Simulation summary

When In_Sb (site 2 of 3) in hexagonal Sb2Te (1 of 24 replaced) is calculated with HSE06, the electronic DOS in a window of about ±0.4 eV centered on the Fermi energy is 0.135 states/eV per atom.
When the (100) surface of Ga2Sn2Bi (P4/mbm) (8.6 Å film) is calculated with PBEsol, the calculated band-gap energy is 0.0 eV.
When a neutral Se vacancy (next to 6 Sr) in Sr3Bi2Se6 (R-3m) (33-atom cell, from the pure elements) is calculated with r2SCAN+D3(BJ), the E_form is 5.2 eV.
When Y3CuAl3Si2 (P-62m) is calculated with MS-B86bl, the electronic DOS in a window of about ±0.2 eV centered on the Fermi energy is 0.429 states/eV per atom.
When Ag_Fe^{0} in AgCuFe2O4 (P-6m2) (32-atom supercell, elemental reference states) is calculated with r2SCAN+rVV10 (remark: doubtful: it includes the strain energy of another functional's geometry), the E_form is 4.4 eV.
When Na substituting for Ca (site 2 of 3) in Ca5AuSi2 (Fmmm) (1 in 20) is calculated with SevenNet-l3i5 (machine-learned potential), the energy of substitution is 0.7 eV.
When the (101) surface of Ba3Y2O6 (I4/mmm) (4.3 Å film) is calculated with MACE-MPA-0 (machine-learned potential), the surface energy σ is 0.6 J m⁻².
We ran PBEsol on Y_La in La2Pd3AuAs4 (C222) (1 of 6 replaced) and found that its lattice parameter a is 6.283 Å, its cell parameter along the b axis is 6.287 Å, its c is 9.842 Å, its average distance from the dopant site to its 18 nearest neighbors is 3.362 Å and its per-atom volume change ΔV/V_0 is -0.603 %.
When the (110) surface of TiVCrMn (P4mm) (10.2 Å film) is calculated with PBEsol, the E_vac − E_F is 4.6 eV.
When the (1 0 0) ScRu2P2 surface (I4/mmm) (film thickness 7.9 Å) is calculated with HISS, the E_vac − E_F is 4.6 eV.
When Mn substituting for Sc in LaScAl2 (Fm-3m) (1 in 8) is calculated with r²SCAN, the energy of substitution is 1.0 eV.
We ran PBEsol on V_Co^{0} in NiCo2Te4 (I4_1/amd) (supercell of 28 atoms) and found that its electronic DOS in a window of about ±0.4 eV centered on the Fermi energy is 0.525 states/eV per atom.
We ran PET-OMAD-S (machine-learned potential) on CdSnWO6 (P4_2nm) and found that its lowest zone-center optical phonon frequency (negative if imaginary) is 63.90 cm⁻¹.
When the (100) surface of Ga2BAs3 (I-4m2) (5.6 Å film) is calculated with r²SCAN, the average nearest-neighbor distance is 2.268 Å, the film thickness measured between the outermost atomic centers is 4.490 Å and the shortest interatomic contact is 2.031 Å.
When AgHg2GaSeS3 (Cm) is calculated with PET-OMat-S (machine-learned potential), the transverse wave speed c_T in a polycrystalline solid is 1.674 km/s and the Debye temperature from elastic wave velocities is 190.6 K.
When MgGe2I6 (C2/m) is calculated with vdW-DF2, the effective mass of electrons is 0.51 mₑ.
When the (10-10) YNiSn surface (P-62m) (film thickness 12.5 Å) is calculated with r²SCAN, the calculated band-gap energy is 0.0 eV.
We ran r²SCAN on the (1 1 0) Fe5Pt4Ni surface (Pmmm) (film thickness 8.6 Å) and found that its electronic DOS in a window of about ±0.2 eV centered on the Fermi energy is 0.664 states/eV per atom, its spin polarization near the Fermi level is -53.73 % and its largest local magnetic moment (spin contribution) is 3.320 Bohr magnetons.
When La2PtCuGe4 (C2) is calculated with PBEsol, the electronic DOS in a window of about ±0.4 eV centered on the Fermi energy is 0.355 states/eV per atom.
We ran HSE12 on the (10-10) Sc3Pt2Ga3 surface (P-62m) (film thickness 6.1 Å) (remark: doubtful: it includes the strain energy of another functional's geometry) and found that its surface energy σ is 1.7 J m⁻².
When the (1 1 0) Al surface (I4/mmm) (film thickness 16.0 Å) is calculated with optB86b-vdW (remark: doubtful), the electronic DOS in a window of about ±0.2 eV centered on the Fermi energy is 0.416 states/eV per atom.
We ran PBEsol on the (10-10) Ta2Fe3Ga surface (P6_3/mmc) (film thickness 12.5 Å) and found that its electronic DOS in a window of about ±0.2 eV centered on the Fermi energy is 1.030 states/eV per atom, its spin polarization near the Fermi level is -1.98 % and its largest local magnetic moment (spin contribution) is 2.281 Bohr magnetons.
We ran HSE06+D3(BJ) on As_Te (site 2 of 2) in ordered MoS0.5SeTe0.5 (Cm) (1 of 4 replaced) and found that its calculated HOMO-LUMO gap is 0.000 eV.
We ran r²SCAN on the (1 1 0) TiCoAgAl surface (P4mm) (film thickness 16.1 Å) and found that its surface energy σ is 1.5 J m⁻².